{"compound": "originally bare monoclinic HfO2(-111) on which O has been replaced by 2 F at 5.3 per nm²", "system": "recoil ejection of HfF from the surface, single-trajectory MD, 20.54 eV recoil of the whole HfF group along the outward surface normal, 3 Hf-O and 4 Hf-F bonds to the surface, Hf 1.86 Å below the highest atom, 1.31 nm² cell, 0 K, departing fragment including ligands taken along by the kicked atoms and excluding any that broke off", "method": "r²SCAN molecular dynamics", "remark": "may be off, as the trajectory didn't conserve energy well", "Δz of the departing fragment at 113.55 fs [angstrom]": 3.51, "Δz of the departing fragment at 142.77 fs [angstrom]": 4.04, "Δz of the departing fragment at 171.8 fs [angstrom]": 4.54, "Δz of the departing fragment at 198.38 fs [angstrom]": 5.01, "Δz of the departing fragment at 234.59 fs [angstrom]": 5.54}